compound & symmetry & case & method & remark & result \\
\hline
AgLaO$_{2}$ & R-3m & - & PBEsol & - & mean electron effective mass 0.38 electron masses \\
Mn$_{3}$GeO$_{4}$ & Cm & +1% [010] uniaxial strain & rev-vdW-DF2 & - & longest distance from Ge to its first shell of neighbours 1.889 Å; mean transverse strain -0.417 % \\
ordered Sn$_{0.25}$Si$_{0.25}$Ge$_{0.5}$ & P6$_{3}$mc & under biaxial strain of +1.6% in the (0001) plane & MACE-MPA-0 (machine-learned potential) & - & energy relative to the unstrained cell 4.829 meV/atom; mean in-plane stress, positive in tension 1.837 GPa \\
ordered NaTa$_{0.5}$Nb$_{0.5}$O$_{3}$ & R3 & under +1.5% shear between [1-100] and [0001] & PBE0@PBE & doubtful: the k-points may have missed a band edge, or a crossing of bands & calculated band gap 7.02 eV \\